| compound | space group | system | method | remark | mean outward shift of the defect site's first shell of neighbours [Å] | largest shift of a host atom [Å] |
|---|---|---|---|---|---|---|
| GaGe2Sb | I-42d, tetragonal | neutral gallium-on-germanium antisite (Ga_{Ge}), 32-atom cell | r2SCAN meta-GGA | - | -0.017 | 0.033 |
| TaNbN2 | P321 | neutral N vacancy (next to 3 Nb and 2 Ta), 36-atom cell | r2SCAN meta-GGA | - | -0.012 | 0.066 |
| Cu2InO4 | I4_1/a, tetragonal | neutral copper-on-indium antisite (Cu_{In}), 28-atom cell | r2SCAN meta-GGA | - | -0.006 | 0.197 |
| Ba2HfMoO6 | Fm-3m | neutral Mo-on-Hf antisite, 40-atom cell | r2SCAN meta-GGA | doubtful | -0.049 | 0.049 |
| Ba5Al5P | P-6m2, hexagonal | neutral barium-site vacancy (V_{Ba}) (9-fold site), 44-atom cell | r2SCAN meta-GGA | - | -0.049 | 0.256 |
| FeAg2CuO4 | P2/m | neutral Cu vacancy, 32-atom cell | r2SCAN meta-GGA | - | 0.140 | 0.146 |
| ZrTaSe2Te2 | P-3m1, trigonal | neutral tantalum-on-tellurium antisite (Ta_{Te}), 24-atom cell | r²SCAN+D3(BJ) | - | -0.372 | 0.374 |
| CaPd4Au8 | C2/m, monoclinic | neutral gold-site vacancy (V_{Au}) (10-fold site), 26-atom cell | r2SCAN meta-GGA | - | -0.046 | 0.122 |
| Sr2Au4CuSi3 | P-4m2 | neutral Au vacancy (site 2 of 3), 30-atom cell | r2SCAN meta-GGA | - | 0.057 | 0.193 |
| MgZr2Pd9 | P4/mmm, tetragonal | neutral zirconium-site vacancy (V_{Zr}), 24-atom cell | r2SCAN meta-GGA | - | -0.031 | 0.151 |
| Cr4ZnGaS8 | I-4m2, tetragonal | neutral chromium-site vacancy (V_{Cr}), 28-atom cell | r2SCAN meta-GGA | - | 0.016 | 0.220 |
| Ba3Mg4Au4 | Immm, orthorhombic | neutral gold-site vacancy (V_{Au}) (next to 3 Ba and 6 Mg), 33-atom cell | r2SCAN meta-GGA | - | 0.038 | 0.110 |
| Ru2NiCuAl2 | P4mm, tetragonal | neutral nickel-on-aluminum antisite (Ni_{Al}) (8-fold site), 24-atom cell | r2SCAN meta-GGA | - | -0.006 | 0.097 |
| Hf4BN3 | Pm-3m, cubic | neutral nitrogen-site vacancy (V_{N}), 32-atom cell | r2SCAN meta-GGA | - | 0.068 | 0.080 |
| V6RuPd | Pm-3, cubic | neutral vanadium-on-ruthenium antisite, 32-atom cell | r2SCAN meta-GGA | - | -0.018 | 0.025 |
| Ga7P4As3 | Cm, monoclinic | neutral arsenic-on-gallium antisite (As_{Ga}) (site 7 of 7), 42-atom cell | r2SCAN meta-GGA | - | 0.147 | 0.277 |
| Ba2CuO2F2 | I4/mmm, tetragonal | neutral barium-site vacancy (V_{Ba}), 35-atom cell | r2SCAN meta-GGA | - | 0.232 | 0.306 |
| CaPb4S5 | I4/m, tetragonal | neutral sulfur-site vacancy (V_{S}) (next to 2 Ca and 4 Pb), 40-atom cell | r2SCAN meta-GGA | - | -0.046 | 0.188 |
| Sc2PdCu | Fm-3m, cubic | neutral copper-site vacancy (V_{Cu}), 32-atom cell | r2SCAN meta-GGA | - | -0.022 | 0.033 |
| AlAsSe3 | C2/m | neutral Se vacancy (next to 2 Al and 1 As), 30-atom cell | r²SCAN+D3(BJ) | - | -0.021 | 0.646 |
| Ag4CuAl3 | P2/m, monoclinic | neutral silver-site vacancy (V_{Ag}) (next to 4 Ag, 4 Al and 4 Cu), 32-atom cell | r2SCAN meta-GGA | - | -0.059 | 0.250 |
| V6SiC3 | P2_1/m, monoclinic | neutral vanadium-on-silicon antisite, 40-atom cell | r2SCAN meta-GGA | - | 0.019 | 0.074 |
| Sr2CdO3 | Imm2, orthorhombic | neutral strontium-on-cadmium antisite (Sr_{Cd}), 30-atom cell | DFT (PBEsol) | - | 0.067 | 0.100 |
| LiCuIn2Se4 | I-42m | neutral In vacancy, 32-atom cell | r2SCAN meta-GGA | - | -0.159 | 0.186 |